DFT results

Crystal & Symmetry & Case & Theory & Remark & γ_surf [J/m2] \\
\hline
(101) CaPd₄In₂ surface & I4/mcm & slab thickness = 11.6 Å & HSE06 & doubtful: it includes the strain energy of another functional's geometry & 1.10 \\
(100) Ti₃Pt₃Ge₂Si surface & Imm2 & slab thickness = 8.3 Å & r2SCAN & - & 2.17 \\
(112̄0) Ti₂InN surface & R3̄m & slab thickness = 9.2 Å & LDA & doubtful: it includes the strain energy of another functional's geometry & 2.15 \\
(001) Fe₃N₂ surface & Pnma & slab thickness = 5.5 Å & PBEsol & - & 2.16 \\
(112̄0) ordered In₀.₅Ga₀.₅P₀.₂₅Sb₀.₇₅ surface & P3m1 & slab thickness = 6.5 Å & PBEsol & - & 0.46 \\
(010) Sn₂Te₅ surface & C2/m & slab thickness = 4.3 Å & PBEsol & - & 0.35 \\
(100) BaZnTiSe₄ surface & P4/nbm & slab thickness = 8.1 Å & PET-OMat-S (machine-learned potential) & - & 0.14 \\
CaNiGa4 & Pmma & (001) surface, 6.8 Å film & BEEF-vdW & doubtful: it includes the strain energy of another functional's geometry & 0.66 \\
NaFeO6I & P312 & (11-20) surface, 5.0 Å film & HSE06 & doubtful: it includes the strain energy of another functional's geometry & 0.71 \\
(101̄0) Mg₃Y₃IrZn₂ surface & P6̄2m & slab thickness = 12.3 Å & HSE06 & doubtful: it includes the strain energy of another functional's geometry & 1.09 \\
(010) Sc₆Zn₅Si surface & Cmmm & slab thickness = 21.0 Å & PBEsol & - & 1.49 \\
FeCo2Ni & R3m & (11-20) surface, 7.4 Å film & BEEF-vdW & doubtful: it includes the strain energy of another functional's geometry & 2.36 \\
(112̄0) Zn₃Al surface & R3̄m & slab thickness = 4.2 Å & SevenNet-0 (machine-learned potential) & - & 0.83 \\
(112̄0) YScSb₂ surface & P3̄m1 & slab thickness = 12.6 Å & LDA & doubtful: it includes the strain energy of another functional's geometry & 1.16 \\
Ta5Rh4Pt & P4/mmm & (101) surface, 11.2 Å film & MACE-MPA-0 (machine-learned potential) & - & 2.47 \\
(0001) FePt₃ surface & P6₃/mmc & slab thickness = 8.9 Å & MACE-MPA-0 (machine-learned potential) & - & 1.58 \\
(110) BaCa₂Sn surface & Cmcm & slab thickness = 9.5 Å & HSE06 & doubtful: it includes the strain energy of another functional's geometry & 0.67 \\
(110) Zr₂TaFe surface & P4mm & slab thickness = 6.6 Å & PET-OMat-S (machine-learned potential) & - & 1.59 \\
(101̄0) AuRhO₂ surface & P6₃/mmc & slab thickness = 8.0 Å & MACE-MPA-0 (machine-learned potential) & - & 0.82 \\
FeNb2O6 & C2/m & (001) surface, 11.9 Å film & HSE06 & - & 0.95 \\
(100) CeCoGe₃ surface & I4mm & slab thickness = 8.5 Å & optPBE-vdW & doubtful: it includes the strain energy of another functional's geometry & 1.03 \\
(100) RbHS surface & Cmcm & slab thickness = 7.3 Å & PET-OMAD-S (machine-learned potential) & - & 0.18 \\
Rb3TaSe2Po2 & Fmm2 & (110) surface, 21.2 Å film & HSE12 & doubtful: it includes the strain energy of another functional's geometry & 0.15 \\
Mg8Au3Sn2 & Cmmm & (010) surface, 13.7 Å film & PBEsol & - & 0.85 \\
(100) HfPt₇ surface & I4/mmm & slab thickness = 3.9 Å & PBEsol & - & 2.37 \\
(110) Y₃Ru₂Au surface & P4/mmm & slab thickness = 12.0 Å & HSE06 & doubtful: it includes the strain energy of another functional's geometry & 1.50 \\
(001) Au₆Ag₂In surface & C2/m & slab thickness = 8.2 Å & LDA & doubtful: it includes the strain energy of another functional's geometry & 1.75 \\
(112̄0) SrYPt₂P₂ surface & P3̄m1 & slab thickness = 8.2 Å & WC & doubtful: it includes the strain energy of another functional's geometry & 1.35 \\
(110) Rh₃NiGa₂ surface & P4/mmm & slab thickness = 6.3 Å & PBEsol & - & 1.84 \\
(100) TaFe₂Pt surface & I4̄m2 & slab thickness = 5.6 Å & PBEsol & - & 2.98 \\
(100) KMnSb surface & P4/nmm & slab thickness = 9.1 Å & MACE-MPA-0 (machine-learned potential) & not the ground state & 0.41 \\
(100) LaHfNbN₃ surface & P2₁/m & slab thickness = 11.1 Å & HSE03 & doubtful: it includes the strain energy of another functional's geometry & 2.19 \\